Simulation summary

DFT (LDA) predicts that BN [P-6m2] has a single-crystal elastic constant C33 of 30.07 GPa and a single-crystal elastic constant C44 of 5.81 GPa.

DFT (LDA) predicts that NbTaLi2O6 [R3] (+2.4% axial strain in the [0001] direction) has a volume per atom of 10.3 A^3/atom.

DFT (r2SCAN) gives SrCaTiSnO6 [Pmmm] (remark: doubtful: it includes the strain energy of another functional's geometry) a formation energy of -2.94 eV atom⁻¹.

DFT (r2SCAN) gives TiHfMn2O6 [R3] a maximum atom-resolved spin moment of 4.365 Bohr magnetons.

MACE-MPA-0 (machine-learned potential) gives nickeline (NiAs) (biaxially strained by -2% in the (0001) plane) a lowest optical-branch frequency at the BZ center (negative for an imaginary mode) of 105.9 cm⁻¹.

PET-OMat-S (machine-learned potential) gives Al5Cu4Au [C2/m] a volume per atom of 14.7 A^3/atom.

revPBE predicts that VTiSiGe [Pmm2] has a density of states N(E) averaged over approximately EF ± 0.2 eV of 0.594 states/eV per atom.

MEAM (force field) gives Cu2Co3 [P3m1] (biaxially strained by -1% in the (0001) plane) a volume per atom of 11.3 A^3/atom.

DFT (r2SCAN) gives PdPtGeSi [P21/m] (in the PtNiGeSi lattice) a density of states N(E) averaged over approximately EF ± 0.2 eV of 0.239 states/eV per atom.

PET-OMAD-S+D3(BJ) (machine-learned potential) gives AlBN2 [P-4m2] (biaxially strained by +1% in the (100) plane) a volume per atom of 8.1 A^3/atom.

DFT (PBEsol) predicts that Ag2I3 [R-3c] (at 1.5 GPa) has a volume per atom of 29.3 A^3/atom.

DFT (PBE) gives Sn4Pt [P4/nbm] (in the PtPb4 lattice) (remark: doubtful) a density of states N(E) averaged over approximately EF ± 0.2 eV of 0.451 states/eV per atom.

HSE06@PBE gives WMo3S8 [Pmm2] a calculated band gap Eg of 1.41 eV.

rev-vdW-DF2 gives Mo3WSe8 [Pmm2] (-3.6% biaxial (010) strain at constant perpendicular cell length) a calculated Eg^dir of 0.863 eV.

LDA (VWN) predicts that Sn3SSe2 [P-3m1] has a density of states N(E) averaged over approximately EF ± 0.2 eV of 0.425 states/eV per atom.

GFN1-xTB (tight binding) predicts that GaB3N2P2 [P3m1] has a volume per atom of 10.7 A^3/atom.